Simulation summary

the removal of SiH3 from gaseous Sb(SiH3)3 to leave Sb(SiH3)2 was studied in CCSD(T)//ωB97X-D3(BJ) (remark: not checked against measurements), where its 0 K bond dissociation energy equals 2.49 eV.

Within scalar-relativistic r²SCAN, an isolated Y⁰–Mo⁰ atom pair (lowest-energy state found, ratio of the interatomic potential to the unscreened nuclear repulsion) (remark: not checked against measurements) is found to have an interatomic screening function at 0.3 Å separation of 0.127, an interatomic screening function at 0.35 Å separation of 0.0997, an interatomic screening function at 0.4 Å separation of 0.0810, an interatomic screening function at 0.45 Å separation of 0.0647, an interatomic screening function at 0.5 Å separation of 0.0514 and an interatomic screening function at 0.6 Å separation of 0.0341.

The reaction Si-H* + SiCl4 → Si-SiCl3* + HCl (ligand exchange on a hydrogen-ended surface) on H-terminated Si(100)-(2×1) with one H per dimer atom (1.18 nm² surface cell) was studied in HSE06-D3(BJ)//r²SCAN+rVV10 (remark: not checked against measurements), where its transition-state energy relative to the adsorbed state equals 1.98 eV, its ETS relative to separated reactants equals 1.53 eV, its reverse barrier from the adsorbed products equals 1.56 eV and its energetic span of the reaction path, desorption included (largest rise from any state to a later one) equals 1.98 eV.

the elementary step MoO(OH)* + * → MoO2* + H* on Mo(111) was studied in harmonic transition-state theory on RPBE//rev-vdW-DF2, where its log10 k_fwd (s⁻¹) at 200 °C equals 6.5, its log10 k_fwd (s⁻¹) at 300 °C equals 7.7, its log10 k_fwd (s⁻¹) at 400 °C equals 8.5 and its log₁₀(k_−1/s⁻¹), reverse step, per site with θ = 1 for each reacting adsorbate, T = 300 °C equals 1.8.

RuO4 adsorbed on a full inhibitor layer of benzotriazole (bound by benzotriazole → C6H5N3*; 1.9 per nm²), less one molecule per cell, on clean ruthenium (0001) surface (1.57 nm² supercell) was studied in transition-state theory on r²SCAN+rVV10 (remark: not checked against measurements; with estimated vibrations), where its Arrhenius activation energy of molecular desorption at 250 °C equals 4.43 eV, its log10(ν_des / s⁻¹) for desorption of the intact molecule at 250 °C equals 17.7, its log10 of the first-order rate constant for molecular desorption in s⁻¹ at 150 °C equals -35.1, its log10 of the first-order rate constant for molecular desorption in s⁻¹ at 250 °C equals -25.0 and its log10 of the first-order rate constant for molecular desorption in s⁻¹ at 350 °C equals -18.2.

A surface O atom (bonded to Ga and In, and to Al of the adsorbate; 0.2 Å below the adsorbate-free surface's top heavy atom) beside reacted AlMe3 (split into C2H6Al (on O and Zn) and CH3 (on In)) on bare amorphous InGaZnO4 (coverage 0.86 per nm²) was studied in PBEsol ΔSCF on r²SCAN+rVV10 geometries (remark: its lab check passed, but had no case like this; one small patch, and a learned potential made the glass; other products may be lower), where its O 1s BE (vs. E_vac of the adsorbate-free surface, one-point calibration to experiment) equals 536.77 eV and its O 1s binding energy shift relative to the substrate peak equals 0.68 eV.

H interstitial in 2:3:1 (In:Ga:Zn) amorphous In-Ga-Zn oxide (mean for O sites in In2Zn2 coordination) was studied in DFT (r2SCAN) (remark: a learned potential made the glass; not checked against measurements), where its relative site energy versus the average O site (q = +1) equals -0.18 eV.

The etch step (*Ge)(*GeF)(*Si)SiF + HF(g) → (*Ge)(*Si)SiF2 + *GeHF (HF breaking the Si-Ge dimer bond) on Si0.5Ge0.5(100)-(2×1), with one F on each dimer atom (at a site where one Si atom starts bonded to F at 1.59, Si at 2.36, Ge at 2.39, Ge at 2.47 Å, 1.22 nm² cell) was studied in HSE06-D3(BJ)//r²SCAN+rVV10 (remark: not checked against measurements; one random arrangement of the alloy), where its E_ads before reaction (negative = bound) equals -0.37 eV and its E(product) − E(separated reactants) equals -1.51 eV.